First-principles data

| crystal | symmetry | system | functional | near-Fermi-level density of states (DOS, window half-width ≈ 0.4 eV) [states/eV per atom] |
|---|---|---|---|---|
| LaAu2Ge2 | P4/nmm, No. 129 | neutral La_{Au} (5-fold site), 30-atom cell | SG4 | 0.388 |